DFT results

| crystal | symmetry | case | functional | result |
|---|---|---|---|---|
| InAs | C2/m | - | TPSS | density of states within about 0.2 eV of the Fermi level 0.538 states/eV per atom; mean Fermi velocity 10.18 10⁵ m/s |
| Pt2Si | P63/mmc | - | WC | density of states within about 0.2 eV of the Fermi level 0.375 states/eV per atom |
| ordered In₀.₇₅Ga₀.₂₅ | Cmmm | pressure: 3 GPa | DFT (PBEsol) | density of states within about 0.2 eV of the Fermi level 0.419 states/eV per atom |
| Cu | - | - | optB88-vdW | density of states within about 0.2 eV of the Fermi level 0.288 states/eV per atom; mean Fermi velocity 11.42 10⁵ m/s |
| NiNaSe₂ | C2/c | ε_biax = +2% in the (001) plane | r2SCAN meta-GGA | density of states within about 0.2 eV of the Fermi level 0.680 states/eV per atom |
| VTaCN | Pmm2 | uniaxially strained by +0.75% along [100] | DFT (PBE) | density of states within about 0.2 eV of the Fermi level 0.679 states/eV per atom; energy relative to the unstrained cell 1.260 meV/atom; uniaxial stress, positive in tension 5.415 GPa |
| V₂ScYO₆ | P3̄m1 | spin-paired calculation | r2SCAN meta-GGA | density of states within about 0.2 eV of the Fermi level 0.930 states/eV per atom |
| Ti₃NbSi₄ | Pmmm | - | DFT (PBE) | density of states within about 0.2 eV of the Fermi level 0.575 states/eV per atom |